Computed values

Crystal; Space group; Case; Method; Remark; Result
trigonal Zr4Ga2CN; P-3m1; -; HSE06; -; calculated VBM–CBM gap 0.00 eV
orthorhombic Ba2ScO3; Immm; +1.5% uniaxial strain parallel to [001]; HISS; -; atomic volume 18.3 Å³/atom
LiMn3S4F2; P-3m1; +2% uniaxial strain along [11-20]; rVV10; -; magnetization M 1.19 μ_B/atom
rhombohedral Mo2Si3C5; R3m; (0001) in-plane biaxial strain of +1%; HSE06; -; calculated VBM–CBM gap 0.00 eV
orthorhombic TaNb2Cu6In3; Cmmm; -; PBEsol; -; enthalpy of formation 0.07 eV/atom
Be2Al2Si2P5N; P1; -2.4% uniaxial strain along [100]; r2SCAN; doubtful; ε(0) 11.3
rhombohedral TiGe3C4; R3m; fixed TiSi3C4 cell; HSEsol; -; calculated direct gap Eg,dir 2.495 eV
cubic copper selenophosphate; P-43m; -; r2SCAN; -; bulk modulus B0 71 GPa